Compound; System; Theory; Remark; Result
germanium (100) surface (2×1) whose dimers each carry one hydrogen atom and one OH group, with all the groups on the same side of the row; "O atom (bonded to Mo; accepting an H bond from O; one of 2 alike) of intact adsorbed MoO2Cl2, coverage 0.78 per nm²"; r²SCAN ΔSCF on r²SCAN+rVV10 geometries; not checked against measurements; O 1s BE shift, initial-state part (reference: O bonded to Mo in gas-phase MoO2Cl2) -0.64 eV
hydroxylated hexagonal La2O3(0001), with 10.0 OH per nm²; "surface O atom (bonded to H and 2 La, and to Al of the adsorbate; 0.2 Å above the adsorbate-free surface's top heavy atom) beside the adsorbed product of the step O-H* + AlMe3 → O-AlMe2* + CH4, coverage 0.83 per nm²"; r²SCAN ΔSCF on r²SCAN+rVV10 geometries; "its lab check passed, but had no case like this; one of several forms of this termination; the surface is metastable, as it has a lower form; the substrate's O line converged slowly; the product may have lower forms"; initial-state O 1s chemical shift referenced to the substrate signal 1.72 eV
amorphous SiO2 with a monoclinic HfO2(001) overlayer; "O atom (bonded to 4 Hf at 2.17 to 2.22 Å; 3.2 Å from the defect's centre; 2.6 Å into the monoclinic HfO2 from the interface) at an O vacancy (charge +1; spin moment 1 μB; 0.8 Å into the monoclinic HfO2 from the interface) in a stack"; PBEsol ΔSCF on HSE06 geometries; "atoms' shifts narrowly missed their lab check; one small model of the interface"; "initial-state O 1s binding energy shift relative to the same atom in the defect-free structure 0.39 eV; final-state contribution to the O 1s core-level shift relative to the same atom without the defect -0.02 eV"
(101) face of alpha-cristobalite SiO2 carrying 4.9 hydroxyls per square nanometre as single silanols; "O atom (in H3O2Si; bonded to O and Si) of the adsorbed product of the step O-SiH3* + H2O2 → O-SiH2(OOH)* + H2 (earlier: SiH3(NiPr2) binds at O-H and loses NiPr2 as HNiPr2), coverage 0.61 per nm²"; r²SCAN ΔSCF on r²SCAN+rVV10 geometries; "its lab check passed, but had no case like this; the product may have lower forms"; initial-state O 1s chemical shift referenced to the substrate signal 1.09 eV